DFT results

Crystal	Space group	Case	Functional	Remark	Energy relative to the R3 order [meV/atom]
GaAl3O6	R-3	R-3 order with 50% unlike pairs	DFT (r2SCAN)	doubtful: it includes the strain energy of another functional's geometry	3.305